[r2SCAN+D3(BJ)] cadmoselite (cadmium selenide), point defect Si(Se), 1 in 18 (remark: doubtful: it includes the strain energy of another functional's geometry): ΔE_sub = 4.36 eV
[SCAN+rVV10] MgCdZnSe3 (010) (Imm2, no. 44), 6.2 Å film: ionization energy = 5.90 eV